DFT results

We ran r2SCAN+rVV10, quasi-harmonic to first order on tetragonal Nb₃S₂ [I4/mmm] and found that its mean Grüneisen parameter at 300 K by r2SCAN is 0.27.
When tetragonal Se₂Ta₃ [I4/mmm] is calculated with r2SCAN+rVV10, quasi-harmonic to first order, the mean Grüneisen parameter at 300 K by r2SCAN is 0.65.
We ran r2SCAN, quasi-harmonic to first order on trigonal GaO₃Si [P3̄1m] and found that its mean Grüneisen parameter at 300 K by r2SCAN is 0.67 and its thermal pressure coefficient at 300 K by r2SCAN is 1.55 MPa/K.